## hexagonal Pa1 Pt3 in P6_3/mmc, hexagonal
DFT-r2SCAN results
net moment: 0.00 μB per atom

## Ruddlesden-Popper Sr3Mo2O7 in I4/mmm
DFT-PBE results
net moment: 0.00 μB per atom